With r2SCAN meta-GGA, we obtain for Mn on Ga's site at the threading mixed (a+c) dislocation in GaN (space group P63mc) (Burgers vector 1/3⟨11-23⟩, line along [0001], glide plane (1-100), lowest core structure found, one defect per 10.4 Å of line) a distance from Mn to its nearest atom (in the bulk, charge 0) of 1.92 Å, a Löwdin charge of Mn (in the bulk, charge 0) of 1.42 e, a Hirshfeld moment of Mn (in the bulk, charge 0) of 3.55 μB and a relaxation volume (in the bulk, charge 0) of 1.3 Å³.
Calculations on interstitial vanadium (V, which isn't a vacancy) in diamond cubic Si (space group Fd-3m) (charge +1, spin 2, about D2d symmetry, nucleus: Si with 4 Si at 2.35 to 2.36 Å, 5.95 Å from the atom with the most spin, mean of 8 alike) with r²SCAN on HSE06 geometries (remark: the ground state is unsure; the isotropic part lacks core polarization) yield an isotropic ²⁹Si hyperfine coupling a of -3.75 MHz and an axial ²⁹Si hyperfine coupling b (A∥ = a + 2b) of -0.20 MHz.
Calculations on the reaction La* + F* + CH3SH(g) → La(SCH3)* + HF(g) at a top La atom (originally bonded to 9 F) on LaF3(0001) surface (surface area of 1.33 nm² per cell) with r²SCAN+rVV10 (remark: not checked against measurements) yield a reaction energy of the ligand's uptake of 0.67 eV.
Calculations on CoCp(CO)2 adsorbed on AlN(0001), with NH2 on three in four of the top Al atoms and NH3 on the rest (coverage 1.00 per nm², intact) with r²SCAN+rVV10 (remark: the slab has an unscreened polarization field) yield a shortest nonbonded distance from adsorbate H to surface N of 2.50 Å, a largest change in Co-C bond length on adsorption of 0.044 Å and a largest change in C-C bond length on adsorption of 0.035 Å.
With PBE0-D3(BJ)//ωB97X-D3(BJ), we obtain for the gas-phase dissociative electron attachment e⁻ + WO2(NMe2) → WO2 + NMe2⁻ (remark: not checked against measurements) a thermochemical threshold energy at 0 K of 3.90 eV.
Calculations on Pca2₁ HfO2 (epitaxially strained to the (001) plane of the polar phase at 0% biaxial strain, in its own lowest-energy orientation) with r²SCAN+rVV10 (remark: not checked against measurements) yield an energy relative to the polar Pca21 film of 0.0 meV per formula unit.
Calculations on an N atom (bonded to 3 Co of the surface) of reacted NF3 (split into N (on Co) and 3 × F (on Co)) on clean Co(0001) surface (adsorbed at a surface density of 1.19 × 10¹⁴ per cm²) with r²SCAN ΔSCF on r²SCAN+rVV10 geometries (remark: its lab check passed, but had no case like this; other products may be lower) yield a core-level N 1s binding energy (from the Fermi level, calibrated to one measured line) of 396.23 eV.
With r²SCAN + a Boltzmann size-effect model, we obtain for MgAu2Ga (space group P63/mmc) (averaged over orientations, single crystal with fully diffuse surfaces) (remark: not checked against measurements; its bulk resistivity comes from a calculation that missed its lab check) a square-wire resistivity at 295 K (5 nm wide) of 45.1 μΩ cm, a square-wire resistivity at 295 K (10 nm wide) of 27.9 μΩ cm, a square-wire resistivity at 295 K (20 nm wide) of 19.1 μΩ cm and a square-wire resistivity at 295 K (50 nm wide) of 13.9 μΩ cm.
With r2SCAN meta-GGA, we obtain for an O atom (bonded to 2 In and 1 Ga; 2.76 Å from the defect) at an O vacancy holding two H (charge +2; as one H on metal and a hydroxyl; the missing O was bonded to 1 In and 2 Ga; nearest metals Ga at 1.7 Å, Ga at 2.2 Å, In at 2.4 Å, In at 3.2 Å and Ga at 3.4 Å) in amorphous In-Ga oxide (In:Ga = 3:1) (remark: such values missed their lab check; a learned potential made the glass; includes a lasting rearrangement of the glass) a quadrupole coupling C_Q of ¹⁷O of 4.69 MHz and a field-gradient asymmetry η of 0.65.
Calculations on the second transition state in the aqueous cleavage of the Si-H bond of SiH2(GeH3)-H (a cluster model of SiGe) by HF (3 further explicit waters, etchant at 1 mol/L, associative path; at this point: Si-H breaks and H transfer) with ωB97M-V/SMD//B3LYP-D4 yield a Si-H Wiberg bond order (bond to the leaving group) of 0.43, an intrinsic atomic orbital charge on the central Si of 0.78 e and an intrinsic atomic orbital charge on the leaving H of -0.28 e.
Calculations on AlCl* + H* → Al* + HCl* on the Cu(111) surface with r²SCAN+rVV10//rev-vdW-DF2 (remark: the same calculation in rev-vdW-DF2 missed its lab check; only an estimate, as no saddle converged; the top lies below the separated reactants or products) yield an activation barrier from the separately adsorbed reactants of 2.27 eV.
With harmonic transition-state theory on rev-vdW-DF2, we obtain for the reaction SiCl3* → SiCl2* + Cl* on Mo/Si-terminated tetragonal MoSi2(110) (remark: this method missed its lab check on barriers) a log10 of the forward rate constant in s⁻¹ (200 °C) of 12.5, a log10 of the forward rate constant in s⁻¹ (300 °C) of 12.6, a log10 of the forward rate constant in s⁻¹ (400 °C) of 12.7 and a log10 of the backward rate constant in s⁻¹ (300 °C, per site at unit coverages) of 11.5.
With transition-state theory on optB88-vdW//r²SCAN+rVV10, we obtain for the reaction NH2* + tBuCOOH → O2CtBu* + NH3 (tBuCOOH = pivalic acid) on amorphous Si3N4 with 4.3 NH2 and 4.3 NH per nm² (1.16 nm² cell, gas at 10 Pa) (remark: r2SCAN+rVV10 missed its lab check on sticking probabilities; its edge-sharing tetrahedra may be unusually reactive; one patch of a glass that a learned potential made; the slab has a lower form) a log10 of the net rate per site in s⁻¹, ignoring competing reactions (150 °C) of 2.9, a log10 of the net rate per site in s⁻¹, ignoring competing reactions (250 °C) of 2.3, a log10 of the net rate per site in s⁻¹, ignoring competing reactions (350 °C) of 1.9 and a log10 of the net rate per site in s⁻¹, ignoring competing reactions (450 °C) of 1.6.
With HSE06 on r²SCAN geometries, we obtain for an O atom (bonded to 2 In and 2 Zn; 3.18 Å from the defect) at an O vacancy holding one H (charge +1; as H on metal; the missing O was bonded to 2 Ga and 1 Zn; nearest metals Ga at 1.9 Å, Zn at 2.4 Å, Ga at 2.9 Å, Ga at 3.0 Å and In at 3.5 Å) in InGaZnO4 in the amorphous phase (remark: such values missed their lab check; a learned potential made the glass) a quadrupole coupling C_Q of ¹⁷O of 2.25 MHz.
Calculations on α-AlF3 with r²SCAN+rVV10//rev-vdW-DF2 (remark: on a k-mesh that can miss the band edges) yield a theoretical band gap of 8.81 eV. In experiments on AlF3 (R-3c), the band gap is 11.0 eV (approximate value).
Calculations on the dissociation of gaseous BF2(OH) into BF2 and OH with CCSD(T)//ωB97X-D3(BJ) (remark: not checked against measurements) yield a bond dissociation energy at 0 K of 6.45 eV.